Within r²SCAN+rVV10, N2O adsorbed on Si(100)-(2×1), with one Cl on each dimer atom (coverage 0.85 per nm², intact) (remark: at best metastable, as a reacted form is lower in r2SCAN+rVV10) is found to have a min. nonbonded d(N···Cl), N in adsorbate, Cl in surface of 3.38 angstrom, a largest N-O bond length change, adsorbed minus free molecule of 0.001 angstrom and a largest N-N bond length change upon adsorption of 0.000 angstrom.

Within r²SCAN+rVV10, NH<sub>3</sub> on 1 ML Cl-capped Ge(111) (one Cl atop each top Ge) (coverage 0.80 per nm², intact) is found to have a min. nonbonded d(N···Cl), N in adsorbate, Cl in surface of 3.20 angstrom and a largest N-H bond length change, adsorbed minus free molecule of 0.001 angstrom.